DFT results

potassium lanthanum platinum antimonide (KLaPt2Sb2) (No. 25); PET-OMat-S (machine-learned potential); volume 27.1 Å³/atom
W2Co2CS (No. 31); DFT (PBE); formation energy 0.15 eV/atom
elemental tantalum (No. 229), biaxially strained by -1% in the (001) plane; CHGNet 0.3.0 (machine-learned potential); energy relative to the unstrained cell 1.280 meV/atom; mean in-plane stress, positive in tension -1.139 GPa
HgMg2SeTe2 (No. 156), (0001)-plane biaxial strain: +2.4%, cell clamped out of plane; PBE+D3(BJ); energy relative to the unstrained cell 10.62 meV/atom; mean in-plane stress, positive in tension 2.138 GPa